Calculated properties

Compound	Space group	experiment	Theory	Result
Os2BC	P-6m2	-	PBEsol	volumetric mass density 16.50 g/cm^3; mean nearest-neighbour (NN) spacing 2.165 Å; lattice parameter a 2.902 Å; c 22.26 Å; mean distance d_avg of the 6 nearest atoms from the Os site 2.178 Å
Sn4Zn2S3Se3	C2/m	-	r2SCAN	volumetric mass density 5.521 g/cm^3; mean nearest-neighbour (NN) spacing 2.715 Å; lattice parameter a 20.81 Å; unit-cell parameter b 3.929 Å; c 7.291 Å; angle β between the conventional lattice vectors a and c 108.7 deg
rutile hafnium oxide	-	HfO2 (phase not stated): density = 10.108 g/cm³ (X-ray diffraction)	r2SCAN	volumetric mass density 9.398 g/cm^3; mean nearest-neighbour (NN) spacing 2.078 Å; lattice parameter a 4.816 Å; c 3.206 Å; mean distance d_avg of the 6 nearest atoms from the Hf site 2.080 Å
WRu5Si4	P4/mmm	-	r2SCAN	volumetric mass density 10.40 g/cm^3; mean nearest-neighbour (NN) spacing 2.503 Å; lattice parameter a 2.882 Å; c 15.40 Å; mean distance d_avg of the 14 nearest atoms from the W site 2.874 Å